First-principles data

The beryllium-germanium pair (Be_Al–Ge_Al) in wurtzite AlN [P6_3mc] (charge -1, spin 1/2, about Cs symmetry, nucleus: N with 3 Al at 1.86 to 1.89 Å and 1 Ge at 2.00 Å, 2.0 Å from the atom with the most spin, mean of 2 alike) was studied in DFT-HSE06 (remark: this charge is never the stable one), where its isotropic ¹⁴N hfcc equals 79.4 MHz, its axial part b of the ¹⁴N hyperfine interaction (A∥ = a_iso + 2b) equals 6.06 MHz, its ¹⁴N NQCC equals 1.40 MHz, its η equals 0.16, its spin density integrated over the atom's Voronoi cell equals 0.143 electrons and its integrated s spin density inside the atomic PAW sphere equals 0.025 electrons.
Within r²SCAN on HSE06 geometries, the manganese-vacancy pair (Mn_Ga–V_Ga) in wurtzite GaN [P6_3mc] (charge +1, spin 2, about C1 symmetry, nucleus: N with 3 Ga at 1.93 Å, 3.89 Å from the atom with the most spin) (remark: a state with opposed spins is lower; the ground state is unsure; in a test radical the isotropic part was over 25% off the all-electron value) is found to have an isotropic ¹⁴N hfcc of 14.7 MHz and an axial part b of the ¹⁴N hyperfine interaction (A∥ = a_iso + 2b) of 8.92 MHz.
Within DFT-HSE06, the boron-silicon pair (B_N–Si_B) in hexagonal BN (at the measured lattice, charge 0, spin 1/2, about Cs symmetry, nucleus: N with 3 B at 1.45 to 1.46 Å, 3.18 Å from the atom with the most spin) is found to have an isotropic ¹⁴N hfcc of 2.93 MHz, an axial part b of the ¹⁴N hyperfine interaction (A∥ = a_iso + 2b) of 0.95 MHz, a ¹⁴N NQCC of -0.17 MHz, a η of 0.39, a spin density integrated over the atom's Voronoi cell of 0.017 electrons and an integrated s spin density inside the atomic PAW sphere of 0.001 electrons.
Within DD-PBE0 on HSE06 geometries, the aluminum-nitrogen pair (Al_La–N_O) in hexagonal La2O3 (charge 0, spin 1/2, on the O site with 6 La at a mean 2.73 Å, about Cs symmetry, nucleus: N with 5 La at 2.43 to 2.75 Å, part of the defect and with the most spin) (remark: this charge is never the stable one) is found to have an isotropic ¹⁴N hfcc of 15.9 MHz, an axial part b of the ¹⁴N hyperfine interaction (A∥ = a_iso + 2b) of 36.8 MHz, a ¹⁴N NQCC of 5.76 MHz and a spin density integrated over the atom's Voronoi cell of 0.881 electrons.
Within DD-PBE0 on HSE06 geometries, the aluminum-aluminum pair (Al_Si–Al_Si) in sinoite (Si2N2O) (charge -1, spin 1/2, about C1 symmetry, nucleus: N with 1 Si at 1.73 Å and 2 Al at 1.87 to 1.88 Å, with the most spin) is found to have an isotropic ¹⁴N hfcc of 24.1 MHz, an axial part b of the ¹⁴N hyperfine interaction (A∥ = a_iso + 2b) of 39.2 MHz, a ¹⁴N NQCC of 5.75 MHz and a spin density integrated over the atom's Voronoi cell of 0.862 electrons.